Calculated properties

HSE06 hybrid DFT gives free-standing InSe monolayer with an K adatom (remark: such sites, shapes and spins missed their lab check) a height of potassium above the surface atomic plane of the 2D layer (charge state -1) of 2.34 angstrom and a q_Bader(K), charge state -1 of 0.86 e.